{"formula": "α-Al2O3", "sg": "R-3c", "case": "complex of substitutional silicon on the aluminum site and substitutional calcium on the aluminum site (SiAl–CaAl), charge +2, spin 1, about C1 symmetry, nucleus: Si with 6 O at 1.80 to 1.84 Å, part of the defect, 5.28 Å from the atom with the most spin", "xc": "DD-PBE0 on HSE06 geometries", "remark": "the isotropic part lacks core polarization", "isotropic hyperfine constant a(²⁹Si) [MHz]": 0.18, "anisotropic HF interaction constant b for ²⁹Si (defined by A∥ = a + 2b) [MHz]": -0.09}
{"formula": "a-InGaZnO (In:Ga:Zn = 1:1:2)", "case": "O atom (bonded to 1 Ga and 3 Zn; 3.73 Å from the defect) at an O vacancy with one H 4.8 Å away (charge -1; as H on metal; the missing O was bonded to 1 In and 2 Zn; the metals nearest to the vacant site are In at 1.4 Å, Zn at 2.0 Å, Zn at 2.5 Å, Zn at 3.1 Å and Zn at 3.3 Å)", "xc": "DFT-r2SCAN", "remark": "such values missed their lab check; a learned potential made the glass; metals trap two of the electrons, and in HSE06 such forms are almost never as stable as charge +1", "nuclear quadrupole coupling constant C_Q of ¹⁷O [MHz]": -2.29, "η (EFG)": 0.81}
{"formula": "near-interface V_W in a-Al2O3/1L WSe2", "case": "3.2 Å into the monolayer WSe2 from interface 2, at a site bonded to 6 Se, Fermi level at the VBM of monolayer WSe2, against bcc W", "xc": "HSE06+D3(BJ)", "remark": "one site in one model; a hybrid's energy for a metal is a doubtful reference; not checked against measurements", "formation energy, charge state +1 [eV]": 6.17, "formation energy, charge state 0 [eV]": 6.05}
{"formula": "Si-I", "case": "complex of a lithium interstitial and substitutional platinum (Li_i–Pt_Si), charge 0, spin 1/2, about C1 symmetry, nucleus: Si with 4 Si at 2.35 to 2.36 Å, 5.96 Å from the atom with the most spin, mean of 2 alike", "xc": "DFT-HSE06", "remark": "the ground state is unsure; the isotropic part lacks core polarization", "isotropic hyperfine constant a(²⁹Si) [MHz]": -25.3, "anisotropic HF interaction constant b for ²⁹Si (defined by A∥ = a + 2b) [MHz]": -4.00}
{"formula": "SiH4* → SiH3* + H* on acac-precovered Ir(211) (1.6 acac/nm²)", "case": "1.82 nm² cell, acac: acetylacetonate", "xc": "r²SCAN+rVV10//rev-vdW-DF2", "remark": "the same calculation in rev-vdW-DF2 missed its lab check on clean surfaces' barriers; a bond is so stretched that an adsorbate may be little more than its pieces; the layer rearranges into a higher form than its reference, and a lower one may exist; an adsorbed state may be short-lived; the layer has a lower arrangement that the search missed; counts from the reactant's rearranged layer; the search may have missed a lower arrangement of the layer; the saddle is mainly another motion than the bond's breaking; further bonds break past the saddle", "activation barrier for the back reaction starting from separately adsorbed products [eV]": 3.37}
{"formula": "reaction HfH(NH2)CpCl* → HfHCpCl* + NH2* on Hf/N-terminated HfN(100)", "xc": "harmonic transition-state theory on RPBE//rev-vdW-DF2", "log10(kf/s⁻¹) at 200 °C": 3.5, "log10(kf/s⁻¹) at 300 °C": 5.2, "log10(kf/s⁻¹) at 400 °C": 6.3, "log10 of the reverse rate constant in s⁻¹ at 300 °C, per site at unit coverages": 10.6}
{"formula": "C2H2_ads → CHC_ads + H_ads on aluminum-terminated NiAl(100)", "xc": "rev-vdW-DF2", "remark": "this method missed its lab check", "energy barrier for the surface reaction from the adsorbed initial state [eV]": 1.39, "transition-state energy relative to the gas-phase reactant [eV]": -1.72}
{"formula": "amorphous In-Ga oxide (In:Ga = 3:1)", "case": "O atom (bonded to 2 In and 1 Ga; 2.25 Å from the defect) at an O vacancy holding one H (charge -1; as H on metal; the missing O was bonded to 3 In and 1 Ga; nearest metals In at 1.9 Å, In at 2.0 Å, Ga at 2.1 Å, In at 2.7 Å and Ga at 3.7 Å)", "xc": "DFT-r2SCAN", "remark": "such values missed their lab check; a learned potential made the glass; it may ionize in a larger cell; metals trap two of the electrons, and in HSE06 such forms are almost never as stable as charge +1", "nuclear quadrupole coupling constant C_Q of ¹⁷O [MHz]": 6.12, "η (EFG)": 0.30}
{"formula": "α-In2Se3-type monolayer of Ga2SeTe2 (Te-Ga-Se-Ga-Te from the bottom)", "case": "in a form with both metals fourfold, on its own relaxed lattice", "xc": "DFT (LDA)", "remark": "not checked against measurements; the gap closes away from the polar form, so it's sensitive to the k-mesh", "energy measured from that of the polar configuration [meV per 5-atom cell]": -26.11}
{"formula": "amorphous In-Zn-O with In:Zn = 5:1", "case": "O atom (bonded to 3 In and 1 Zn; 2.99 Å from the defect) at interstitial H (charge -1; as H on metal; nearest metals In at 1.9 Å, In at 1.9 Å, In at 3.2 Å, In at 3.2 Å and In at 3.5 Å)", "xc": "LAK on r²SCAN geometries", "remark": "such values missed their lab check; a learned potential made the glass; usually not the lowest form at this charge; includes a lasting rearrangement of the glass", "nuclear quadrupole coupling constant C_Q of ¹⁷O [MHz]": 2.93}
{"formula": "amorphous In-Ga oxide (In:Ga = 1:2)", "case": "Ga atom (bonded to 4 O; 2.52 Å from the defect) at interstitial H (charge +1; as a hydroxyl; nearest metals Ga at 2.5 Å, Ga at 2.6 Å, Ga at 2.8 Å, Ga at 2.9 Å and In at 3.1 Å)", "xc": "DFT-r2SCAN", "remark": "not checked against measurements; a learned potential made the glass; includes a lasting rearrangement of the glass; without the cell's charged background, about 0.2 eV higher per unit of positive charge; with the core hole its sign may differ", "Ga 1s binding energy shift without final-state effects, relative to the Ga average in the defect-free film [eV]": 0.12, "initial-state Ga 1s core-level binding energy shift relative to the same atom in the defect-free structure [eV]": -0.03}
{"formula": "amorphous In-Zn-O with In:Zn = 1:5", "case": "Zn atom (bonded to 5 O; to 4 O without the defect; 3.97 Å from the defect) at an O vacancy (charge +2; the missing O was bonded to 2 In and 2 Zn; nearest metals Zn at 2.3 Å, Zn at 2.4 Å, In at 2.4 Å, In at 2.7 Å and Zn at 2.9 Å)", "xc": "LAK on r²SCAN geometries", "remark": "such values missed their lab check; a learned potential made the glass", "⁶⁷Zn NMR quadrupolar coupling parameter C_Q [MHz]": 31.0}
{"formula": "3C-SiC", "sg": "F-43m", "case": "Co on C's site, charge +2, 1 unpaired electron, Co relaxed off the site, like an interstitial beside a vacancy", "xc": "DFT-PBEsol", "remark": "from a small supercell, whose images affect the defect strongly; the force constants are rough; sensitive to a small gap between the defect's levels", "Co–C stretching force constant for the 2 nearest C atoms among the neighbors of Co and of its initial site [eV/Å²]": 6.6, "Co–C stretching force constant for the 3rd nearest C among the neighbors of Co and of its initial site [eV/Å²]": 6.5, "Co–Si stretching force constant for the 3 nearest Si atoms among the neighbors of Co and of its initial site [eV/Å²]": 9.0, "k_stretch(Co–Si) for the 4th closest Si to Co among those adjacent to it or to its initial site [eV/Å²]": 3.7, "longitudinal spring constant between cobalt and its 5th through 6th nearest silicon atoms among the neighbors of its relaxed and initial positions [eV/Å²]": 2.8, "k_stretch(Co–Si) for the 7th closest Si to Co among those adjacent to it or to its initial site [eV/Å²]": -0.2}
{"formula": "surface step SiH3N(CH3)2* → N(CH3)2* + SiH3* on Si-terminated C54-TiSi2(111) with a preadsorbed Cl coverage of 10.3 nm⁻²", "case": "1.36 nm² cell", "xc": "RPBE//rev-vdW-DF2", "remark": "the surface itself rearranges; the layer rearranges into a lower form than its reference; it may split as it lands; the layer has a lower arrangement that the search missed; the barrier may be too high, as the path starts above the reactants' lowest state; counts from the reactant's rearranged layer; the top may be too high, as its layer is in a higher form than the reactant's; may include a further rebuilding of the surface; DFT didn't follow the whole path; the reactant is unbound in this method, so this means little", "energy barrier for the surface reaction from the adsorbed initial state [eV]": 3.39}
{"formula": "a single Fe adatom on monolayer MoSe2", "xc": "transition-state theory on r²SCAN+rVV10", "remark": "this method missed its lab check on barriers; assumes that the spin changes freely along the path", "site-to-site jump frequency per path along the easiest direction at 25 °C [s⁻¹]": 1000, "site-to-site jump frequency per path along the easiest direction at 100 °C [s⁻¹]": 120000, "site-to-site jump frequency per path along the easiest direction at 250 °C [s⁻¹]": 2.6e+07, "site-to-site jump frequency per path along the easiest direction at 400 °C [s⁻¹]": 5.2e+08}
{"formula": "interstitial Ag in amorphous AlN", "case": "charge 0, mean over cells", "xc": "DD-PBE0 on r²SCAN geometries", "remark": "not checked against measurements; a learned potential made the glass; charge or spin leaves the guest in some cells; may be too low, as a lower state was found; a lower path may be missing", "migration barrier over 10 Å from the lowest-energy site [eV]": 2.83}
{"formula": "Mo3Si", "sg": "Pm-3n", "case": "unsupported nanowire of diameter 0.64 nm with its axis along [110], made, 15 atoms per repeat, as Mo11Si4", "xc": "RPBE on rescaled r²SCAN geometries", "remark": "not checked against measurements", "per-atom excess energy E_exc vs. bulk (0 K, extra atoms vs. diamond Si) [eV/atom]": 1.501, "0 K surface excess energy per nominal area with a diamond-cubic silicon reservoir for off-stoichiometric atoms [J m⁻²]": 2.58}
{"formula": "second transition structure along the aqueous reaction pathway for F⁻-mediated Zr–O scission in ZrO2 modeled as a Zr(OH)3-OZr(OH)3 cluster", "case": "6 further explicit waters, etchant at 1 mol/L, a path on which the metal first binds the new group; at this point: Zr-O breaks", "xc": "B3LYP-D4/C-PCM", "length of the Zr–O bond to the leaving group [Å]": 3.246, "magnitude of the imaginary wavenumber [1/cm]": 104}
{"formula": "Pt(MeCp)Me3 adsorbed on bare GaN(10-10)", "case": "coverage 1.01 per nm², intact", "xc": "HSE06-D3//r²SCAN+rVV10", "remark": "not checked against measurements; partly dissociated, with a bond stretched by over 18%; at best metastable, as a reacted form is lower in r2SCAN+rVV10", "Ead (negative values indicate attraction to the surface) [eV]": -1.92}
{"formula": "bare AlN (10-10) substrate", "case": "Cl atom (bonded to Si, and to Al of the surface) of intact adsorbed SiHCl3, coverage 1.08 per nm²", "xc": "r²SCAN on r²SCAN+rVV10 geometries", "remark": "partly dissociated, with a bond stretched by over 18%; at best metastable, as a reacted form is lower", "Q_Bader of Cl (ground state) [e]": -0.79, "Bader charge on Cl in the core-hole state, including the charge of the hole [e]": -0.04, "ΔN_Bader of the adsorbate (core-hole state minus ground state, overestimates charge transfer)": 0.18}
{"formula": "amorphous Ga-Zn-O with Ga:Zn = 5:1", "case": "O atom (bonded to 3 Ga; 3.23 Å from the defect) at an O vacancy (charge 0; the missing O was bonded to 3 Ga; nearest metals Ga at 1.5 Å, Ga at 1.5 Å, Ga at 2.0 Å, Ga at 3.2 Å and Zn at 3.3 Å)", "xc": "LAK on r²SCAN geometries", "remark": "such values missed their lab check; a learned potential made the glass", "nuclear quadrupole coupling constant C_Q of ¹⁷O [MHz]": 4.47}
{"formula": "ClF3 on Ge(100)-(2×1) where every dimer carries one OH on one atom and one H on the other, the OH always on the same side of the row", "case": "coverage 0.78 per nm², reacted: split into FCl (unbound) and 2 × F (on Ge), 2 Cl-F bonds opened", "xc": "rev-vdW-DF2//r²SCAN+rVV10", "remark": "not checked against measurements; other products may be lower", "reactive adsorption energy from the gas (negative if exothermic) [eV]": -4.76}
{"formula": "aqueous oxidation of the Si-Si bond of Si(OH)-Si at a corner of a ten-atom cage cut from silicon and capped with H, as on a (111) face (a cluster model of silicon) by peracetic acid with HF", "case": "3 further explicit waters, etchant at 1 mol/L, its parts already together, multistep oxidation", "xc": "PBE0-D3(BJ)/SMD//B3LYP-D4", "remark": "this method missed its lab check; the change with temperature is unreliable", "common logarithm of the transition-state theory (TST) rate per bond per second with 1 molar pre-associated etchant at 80 °C": -0.2}
{"formula": "substitutional Si_Hf defect at the (010) 180° domain wall of Pca2_1 HfO2", "case": "with the tetragonal pattern kept and the polar layers in register, at -2% biaxial strain across the polar axis, charge 0, defect at (0, 0, 0) of the non-polar parent's cell, one defect per 52 Å² of wall, wall moving with oxygen staying in its cation tetrahedron", "xc": "LDA on r²SCAN+rVV10 geometries", "remark": "not checked against measurements; may be far too low, as this method favours a form midway through the step", "domain-wall propagation barrier in the absence of the defect, at equal wall area [eV]": 0.064}